Calculated properties

Within r²SCAN, Sr4MgSe5 (R-3m) is found to have a theoretical electronic band gap of 2.60 eV.
Within DD-RSH-CAM, Cs2Cu2Cl2IBr (Amm2) (+1.5% uniaxial strain along [001]) is found to have a theoretical electronic band gap of 5.22 eV.
Within r²SCAN+D4, BeCu2Br2Cl2 (Fmm2) is found to have a theoretical electronic band gap of 2.42 eV.
Within GGA-PBEsol, CaAg2In (Fm-3m) (at 1.5 GPa) is found to have a theoretical electronic band gap of 0.00 eV.